{"formula": "HgGaCl4", "sg": "P-1", "case": "+1.2% uniaxial strain along [100]", "xc": "HSE06+D3", "first-shell Hg bond distance (max.) [Å]": 2.573, "mean transverse strain ε_trans [%]": -0.278}